Task: estimate the r2SCAN+D3(BJ) result for monoclinic Lu$_4$In$_2$C$_3$At$_6$ (space group C2/m, no. 12).
Answer: Lu–neighbour distance averaged over the 3 closest atoms 2.512 angstrom and In–neighbour distance averaged over the 3 closest atoms 2.503 angstrom